DFT results

1. Mo in Im-3m, Ti on Mo's site at the ⟨100⟩ edge dislocation, Burgers vector ⟨100⟩, line along ⟨011⟩, glide plane (011), one defect per 8.9 Å of line: GGA-PBEsol shortest bond length of Ti at the dislocation core 2.51 Å, Löwdin charge on Ti at the dislocation core 0.36 e, lowest-energy site to core center distance 1.6 Å, percentage excess in Voronoi volume at its preferred site in the pristine core 23.7 %